Computed values

Zn3Te2Se (Cc), interstitial Se
functional: r2SCAN+rVV10 with HSE06 band edges
unpaired-spin count for q = +2: 0.00
unpaired-spin count for q = +1: 1
unpaired-spin count for q = 0: 0.00
unpaired-spin count for q = -1: 1
unpaired-spin count for q = -2: 0.00

Be2Ge2AsP3 (C2), Be vacancy
functional: r2SCAN with HSE06 band edges
unpaired-spin count for q = +2: 0.00
unpaired-spin count for q = +1: 1
unpaired-spin count for q = 0: 0.00
unpaired-spin count for q = -1: 1
unpaired-spin count for q = -2: 0.00

YCuSe2 (P2/m), Zr atom occupying an Y lattice site, Wyckoff position 1f (0, 0.5, 0.5)
functional: r2SCAN with HSE06 band edges
unpaired-spin count for q = +1: 0.00
unpaired-spin count for q = 0: 1

natrotantite (Na2Ta4O11), O self-interstitial
functional: r2SCAN with HSE06 band edges
remark: further charges may be stable
unpaired-spin count for q = +3: 1
unpaired-spin count for q = +2: 0.00
unpaired-spin count for q = +1: 1
unpaired-spin count for q = 0: 0.00
unpaired-spin count for q = -2: 0.00

Y4C7 (P2_1/c), Al atom occupying a C lattice site, 4e (0.3, 0.65, 0.24)
functional: r2SCAN with HSE06 band edges
unpaired-spin count for q = 0: 1
unpaired-spin count for q = -1: 0.00

Zn2TaN3 (Cmc2_1), O atom occupying a N lattice site, site multiplicity 8, Wyckoff letter b, coordinates 0.16, 0.17, 0.38
functional: r2SCAN with HSE06 band edges
unpaired-spin count for q = +1: 0.00
unpaired-spin count for q = 0: 1
unpaired-spin count for q = -1: 0.00

SrBi6O4(PO4)4 (P-1), Sr on the Bi site, on the 2i (0.44, 0.79, 0.08) site
functional: r2SCAN with HSE06 band edges
remark: further charges may be stable
unpaired-spin count for q = +1: 0.00
unpaired-spin count for q = 0: 1
unpaired-spin count for q = -1: 0.00

alpha-titanium nitride bromide (Pmmn), vacancy on the N sublattice
functional: r2SCAN+rVV10 with HSE06 band edges
remark: further charges may be stable
unpaired-spin count for q = +3: 0.00
unpaired-spin count for q = +2: 1
unpaired-spin count for q = +1: 0.00

K3BAs2 (C2/c), Ba atom occupying a K lattice site, on the 8f position with (x, y, z) = (0.2, 0.45, 0.98)
functional: r2SCAN+rVV10 with HSE06 band edges
remark: further charges may be stable
unpaired-spin count for q = +1: 0.00
unpaired-spin count for q = 0: 1

K2LiAlP2 (Ibam), Li on Al's site
functional: r2SCAN with HSE06 band edges
remark: further charges may be stable
unpaired-spin count for q = -1: 1
unpaired-spin count for q = -2: 0.00

AgCu3O2 (R-3m), Zn on Cu's site
functional: r2SCAN with HSE06 band edges
remark: further charges may be stable
unpaired-spin count for q = +1: 0.00
unpaired-spin count for q = 0: 1

MgSb2O4 (P42/mbc), Cl on O's site, site 8h at 0.13 0.4 0
functional: r2SCAN with HSE06 band edges
remark: further charges may be stable
unpaired-spin count for q = +1: 0.00
unpaired-spin count for q = 0: 1

CaZr2TeO8 (Cmmm), vacancy on the Ca sublattice
functional: r2SCAN with HSE06 band edges
remark: further charges may be stable
unpaired-spin count for q = +2: 0.00
unpaired-spin count for q = 0: 0.00
unpaired-spin count for q = -1: 1
unpaired-spin count for q = -2: 0.00

KNa2O(OH) (I4mm), vacancy on the O sublattice, site 2a: 0 0 0.36
functional: r2SCAN with HSE06 band edges
remark: further charges may be stable
unpaired-spin count for q = +2: 0.00
unpaired-spin count for q = +1: 1
unpaired-spin count for q = 0: 0.00

MgHf2O5 (Cmcm), F atom occupying an O lattice site, on the 8f position with (x, y, z) = (0, 0.05, 0.11)
functional: r2SCAN with HSE06 band edges
unpaired-spin count for q = +1: 0.00
unpaired-spin count for q = 0: 1
unpaired-spin count for q = -1: 0.00

Ba3HfF10 (Cmcm), O atom occupying a F lattice site, Wyckoff position 8g (0.16, 0.6, 0.25)
functional: r2SCAN with HSE06 band edges
unpaired-spin count for q = +3: 0.00
unpaired-spin count for q = +2: 1
unpaired-spin count for q = +1: 0.00
unpaired-spin count for q = 0: 1
unpaired-spin count for q = -1: 0.00